Calculated properties

When a free-standing (110) nanofilm (thickness 0.7 nm) of Ta [Im$\bar{3}$m] (thickness: 3 atomic layers, adsorbate: Cl (ordered, top side only), coverage: 6.5 atoms/nm²) is calculated with RPBE on rescaled r²SCAN geometries, the Fermi-level DOS normalized per conductor atom is 1.23 states/(eV atom).
We ran r2SCAN meta-GGA on a free-standing (110) nanofilm (thickness 1.35 nm) of W [Im$\bar{3}$m] (6 ML thick) and found that its DOS at E$_{F}$ is 0.520 states/(eV atom).
We ran LDA on PBEsol geometries on antisite disorder in IrAl [Pm-3m] (long-range order parameter 0.75, where 1 is ordered and 0 random) (remark: a cell changed shape, which a film might not allow) and found that its DOS at E$_{F}$ is 0.34 states/(eV atom) and its per-atom energy increase over the pristine crystal is 0.236 eV per atom.
We ran PBEsol on rescaled r²SCAN geometries on a free-standing (0001) nanofilm (thickness 1.75 nm) of MoP [P$\bar{6}$m2] (11 atomic layers, Mo-terminated on both sides, ordered H adlayer of 5.5 atoms/nm² on the top surface) and found that its Fermi-level DOS normalized per conductor atom is 0.566 states/(eV atom).
We ran RPBE on rescaled r²SCAN geometries on a free-standing (110) nanofilm (thickness 3.05 nm) of NiSi$_{2}$ [Fm$\bar{3}$m] (16 ML thick) and found that its DOS at E$_{F}$ is 0.272 states/(eV atom).
We ran LDA on PBEsol geometries on non-crystalline Al$_{2}$Ti (prepared by the melt-quenching technique) (remark: a learned potential made the glass) and found that its DOS at E$_{F}$ is 0.69 states/(eV atom) and its energy above the Cmmm crystal is 0.245 eV/atom.
We ran LDA on PBEsol geometries on N atoms randomly occupying interstitial sites in CoSi [P2$_{1}$3] (6.2 defects per 100 lattice sites) (remark: run without spin, though such a defect may be magnetic) and found that its DOS at E$_{F}$ is 0.33 states/(eV atom).
We ran GGA-PBEsol on randomly placed N vacancies in Mo2N [I41/amd] (12.0 per 100 lattice sites, or 36% of the N sites) (remark: the perfect host distorts too; even the perfect host changes shape in PBEsol, so it may not keep this structure; a cell changed shape, which a film might not allow) and found that its DOS at E$_{F}$ is 0.67 states/(eV atom).
We ran PBEsol on rescaled r²SCAN geometries on a free-standing (110) nanofilm (thickness 1.17 nm) of Au [Fm$\bar{3}$m] (8 ML thick) and found that its DOS at E$_{F}$ is 0.302 states/(eV atom).
We ran PBEsol on rescaled r²SCAN geometries on an unsupported nanowire of diameter 0.63 nm with its axis along [001], made of AlTi [P4/mmm] (indices of the four-atom cell, 8 atoms per repeat, as Al4Ti4) and found that its DOS at E$_{F}$ is 0.754 states/(eV atom).
We ran LDA on PBEsol geometries on randomly distributed Al_Rh substitutional defects in AlRh [Pm$\bar{3}$m] (Rh-site fraction 24%, overall site fraction 11.8/100) (remark: a cell changed shape, which a film might not allow) and found that its DOS at E$_{F}$ is 0.37 states/(eV atom).
When an unsupported nanowire of diameter 0.82 nm with its axis along [001], made of SiTi [Pnma] (wire stoichiometry Ti$_{9}$Si$_{9}$, 18 atoms in the 1D unit cell) is calculated with r2SCAN meta-GGA (remark: magnetic here, unlike the bulk, perhaps spuriously; a lower magnetic state may have been missed), the DOS at E$_{F}$ is 0.320 states/(eV atom).
When disorder due to antisite defects in Al$_{6}$Re [Cmcm] (chemical long-range order 0.00 on a scale from 0 for random to 1 for ordered) is calculated with GGA-PBEsol (remark: the perfect host distorts too; the lattice partly rebuilt itself on relaxing; a cell changed shape, which a film might not allow; not fully relaxed), the DOS at E$_{F}$ is 0.39 states/(eV atom) and the per-atom energy increase over the pristine crystal is 0.171 eV per atom.
We ran RPBE on rescaled r²SCAN geometries on a free-standing 1.39 nm thick (110) film of Cu [Fm-3m] (11 atomic layers) and found that its DOS at E$_{F}$ is 0.291 states/(eV atom).
We ran PBEsol on rescaled r²SCAN geometries on an unsupported nanowire of diameter 1.26 nm with its axis along [110], made of Si$_{2}$W [I4/mmm] (wire stoichiometry W$_{14}$Si$_{28}$, 42 atoms in the 1D unit cell) (remark: functionals differ widely on its moments; its moments gain little, and may vanish with more k-points) and found that its DOS at E$_{F}$ is 0.609 states/(eV atom).
When randomly placed interstitial H atoms in TiSi2 [Fddd] (6.2 per 100 lattice sites) is calculated with LDA on PBEsol geometries, the DOS at E$_{F}$ is 0.28 states/(eV atom).
We ran LDA on PBEsol geometries on vacancies created by randomly removing Si atoms in PtSi [Pnma] (Si-site fraction 12%, overall site fraction 6.0/100) (remark: the perfect host distorts too; a cell changed shape, which a film might not allow) and found that its DOS at E$_{F}$ is 0.25 states/(eV atom).
We ran LDA on PBEsol geometries on randomly placed N atoms on C sites in TaC [Fm-3m] (2.9 per 100 lattice sites, or 6% of the C sites) and found that its DOS at E$_{F}$ is 0.33 states/(eV atom).
When randomly distributed Al_Ti substitutional defects in Ti [P6$_{3}$/mmc] (6.2 defects per 100 lattice sites) is calculated with r²SCAN on PBEsol geometries, the DOS at E$_{F}$ is 0.82 states/(eV atom).
When a free-standing (100) nanofilm (thickness 0.61 nm) of Al$_{3}$Sc [Pm$\bar{3}$m] (3 atomic layers, Al-terminated on both sides, ordered O adlayer of 6 atoms/nm² on the top surface) is calculated with RPBE on rescaled r²SCAN geometries, the Fermi-level DOS normalized per conductor atom is 0.482 states/(eV atom).
We ran PBEsol on rescaled r²SCAN geometries on a free-standing (111) nanofilm (thickness 0.73 nm) of Mo [Im$\bar{3}$m] (thickness: 8 atomic layers, adsorbate: F (ordered, top side only), coverage: 5.8 atoms/nm²) and found that its Fermi-level DOS normalized per conductor atom is 0.867 states/(eV atom).
We ran r²SCAN on PBEsol geometries on B atoms randomly occupying interstitial sites in Rh [Fm$\bar{3}$m] (12.0 defects per 100 lattice sites) and found that its DOS at E$_{F}$ is 1.3 states/(eV atom).
We ran r²SCAN on PBEsol geometries on disorder due to antisite defects in RuSi [Pm$\bar{3}$m] (chemical long-range order 0.51 on a scale from 0 for random to 1 for ordered) (remark: the lattice partly rebuilt itself on relaxing; a cell changed shape, which a film might not allow) and found that its DOS at E$_{F}$ is 0.40 states/(eV atom) and its per-atom energy increase over the pristine crystal is 0.318 eV per atom.
When amorphous Mo80O20 (melt-quenched) is calculated with LDA on PBEsol geometries (remark: a learned potential made the glass), the DOS at E$_{F}$ is 0.69 states/(eV atom).